First-principles data

r2SCAN gives RuNi7Si8 (ruthenium nickel silicide) in Cm an energy of formation of -0.49 eV per atom.
PET-OMat-S (machine-learned potential) gives Hf4Ir2Co in R-3m an energy of formation of -0.69 eV per atom.
r2SCAN gives TiMo2Si3C6 in P3m1 an energy of formation of 0.04 eV per atom.
WC predicts that Ba4Al6O12Se in I-43m (remark: doubtful: it includes the strain energy of another functional's geometry) has an energy of formation of -2.97 eV per atom.
PBEsol gives YCu2Ga2 intermetallic in P4/nmm an energy of formation of -0.47 eV per atom.
PET-OMAD-S (machine-learned potential) gives Hg4Mg3Se2Te5 in R3m an energy of formation of -0.47 eV per atom.
HSE06 predicts that MgIr2Sn2 intermetallic in P-3m1 has an energy of formation of -0.42 eV per atom.
optPBE-vdW predicts that IrInF6 (iridium indium fluoride) in R-3m (remark: doubtful: it relaxed to a cell whose proportions differ from the given one's by over 8%) has an energy of formation of -1.82 eV per atom.
r²SCAN+rVV10 predicts that TiPtS2Se2 in P-3m1 has an energy of formation of -0.98 eV per atom.
vdW-DF3-opt1 gives Ge2H12B2N2 in P2_1/c (remark: doubtful: it includes the strain energy of another functional's geometry) an energy of formation of -0.18 eV per atom.
PBEsol predicts that Rb2Al2PbSn intermetallic in P4mm has an energy of formation of -0.12 eV per atom.
PET-MAD-S 1.6+D3(BJ) (machine-learned potential) gives BaAsTe2F in C2/m (remark: doubtful: it relaxed to a cell whose proportions differ from the given one's by over 8%) an energy of formation of -1.66 eV per atom.
LDA predicts that SnHfReS6 (tin hafnium rhenium sulfide) in P3m1 (remark: doubtful: it includes the strain energy of another functional's geometry) has an energy of formation of -0.78 eV per atom.
LDA gives Mo3Se4Te2 in P3m1 (remark: doubtful: it includes the strain energy of another functional's geometry) an energy of formation of -0.55 eV per atom.
r2SCAN predicts that SrGaTaSe5 (strontium gallium tantalum selenide) in C2/c has an energy of formation of -1.09 eV per atom.
HSE06+D3(BJ) predicts that C4N5S3 in P-1 has an energy of formation of 0.35 eV per atom.